DFT results

## K3TaNb2O9 (Pm)
r²SCAN results
lattice constant a: 4.027 angstrom
lattice constant b: 3.976 angstrom
cell parameter along the c axis: 12.08 angstrom

## GeSi2 (Pmna), Al on the Si site (next to 4 Si), 1 in 16
PBEsol results
substitution energy: 0.77 eV

## In3NiMg3Ge2 (P31m)
r²SCAN results
lattice constant a: 7.200 angstrom
cell parameter along the c axis: 3.955 angstrom

## BaAgSb (I41md), (100) surface, 4.7 Å film
HSE06 results
computed lowest direct bandgap: 1.119 eV

## InTlAg2S4 (I-4)
PBEsol results
formation energy: -0.29 eV/atom

## CuPd2Fe, (100) film, about 8 Å thick ({110} on the underlying tetragonal axes), with Ag for the outermost Cu
PBEsol results
work function: 4.82 eV

## HfK2H6 (P-62m)
TASK results
CBM effective mass: 1.79 m0

## ZnPd6Si (I4/mmm), (100) surface plane, 10.1 Å film
r²SCAN results
surface formation energy: 1.42 J m⁻²

## MnCuRbTeS (C222_1)
PBEsol+DMFT results
remark: not the ground state
max. long-lived d moment (PM state): 4.735 μ_B
largest unscreened (instantaneous) d-shell local moment: 4.764 μ_B

## Mg4Au2Ag3 (P-3m1), neutral Au vacancy, 36-atom cell, from the pure elements
r²SCAN results
defect formation enthalpy ΔH_f: 1.64 eV

## TlBeCl3 (C2/m), (110) surface plane, 6.8 Å film
HSE06 results
surface formation energy: 0.08 J m⁻²

## K2NiF4-type ZrBa2O4, Ir on the Zr site, 1 in 5
MS0 results
net spin magnetic moment per cell: 1 μ_B
largest single-site spin moment (m_max): 0.616 μ_B

## Ni3Co4Fe3Mn2 (Cm), neutral Ni-on-Fe antisite defect (next to 5 Co, 6 Fe and 1 Ni), 36-atom cell, from the pure elements
PBEsol results
remark: doubtful
defect formation enthalpy ΔH_f: -0.16 eV

## YB6 (Pm-3m), Cd on the Y site, 1 in 8
HSE06 results
N(E) within ~0.4 eV of E_F: 0.119 states/eV per atom

## Y2Sc3InN6 (Pm), neutral Sc vacancy (site 1 of 3), 24-atom cell, from the pure elements
LDA results
remark: doubtful: it includes the strain energy of another functional's geometry
defect formation enthalpy ΔH_f: 9.37 eV

## CuAuBa2 (Amm2), (010) surface plane, 11.3 Å film
PBEsol results
work function: 2.83 eV